1. triclinic CsTiSeS2 [P-1, No. 2], (100)-oriented surface, 21.5 Å film: DFT (r2SCAN) conduction band minimum below the vacuum level 4.12 eV
2. tetragonal ordered Ge0.25Si0.75 [P-4m2, No. 115], (100)-oriented surface, 9.7 Å film, hydrogen-capped: DFT (LDA) conduction band minimum below the vacuum level 3.48 eV
3. tetragonal ordered InAs0.2Sb0.8 [I-4, No. 82], (100)-oriented surface, 10.2 Å film: DFT (r2SCAN) (remark: doubtful: the cells may differ in a second way, such as a distortion that only some of them made, so their differences needn't come from the stated change) conduction band minimum below the vacuum level 3.92 eV
4. tetragonal Na2AgCl3 [I4/mmm, No. 139], (001)-oriented surface, 8.3 Å film: DFT (r2SCAN) conduction band minimum below the vacuum level 2.39 eV
5. tetragonal CaTaNO2 [I4/mcm, No. 140], (100)-oriented surface, 8.1 Å film: DFT-PBEsol conduction band minimum below the vacuum level 3.44 eV
6. PtS2 [R-3m], sheet, 2 layers: HSE06+D3 conduction band minimum below the vacuum level 4.39 eV
7. rhombohedral HfSn2Se6 [R-3, No. 148], atomically thin sheet, 1 layer: HSE06+D3 conduction band minimum below the vacuum level 5.55 eV
8. rhombohedral ZnRhF6 [R-3, No. 148], (10-10)-oriented surface, 4.3 Å film: hybrid DFT (HSE06) (remark: doubtful: this k-mesh is coarse for a metal) conduction band minimum below the vacuum level 9.30 eV
9. orthorhombic Hg3S2Se [Cmc21, No. 36], (010)-oriented surface, 10.9 Å film: BEEF-vdW conduction band minimum below the vacuum level 5.17 eV
10. rhombohedral Sr2SeBr2 [R-3m, No. 166], atomically thin sheet, 2 layers: rVV10 conduction band minimum below the vacuum level 3.43 eV
11. TiSnPtS6 [R3], sheet, 4 layers: r2SCAN+D3(BJ) (remark: doubtful: the cells may differ in a second way, such as a distortion that only some of them made, so their differences needn't come from the stated change) conduction band minimum below the vacuum level 5.71 eV
12. orthorhombic ScCuSnS3 [Cmc21, No. 36], (110)-oriented surface, 7.2 Å film: TM conduction band minimum below the vacuum level 3.71 eV